Calculated properties

TM run on scandium sulfide (Sc3S4) [C2/m, #12], -1.5% biaxial strain in the (010) plane finished: electronic density of states near the Fermi level (within about 0.2 eV) = 0.294 states/eV per atom